Computed values

Ga4AlP2Sb3 in R3m, No. 160
functional: PET-OMat-S (machine-learned potential)
remark: without LO-TO splitting
highest zone-center phonon: 337 cm⁻¹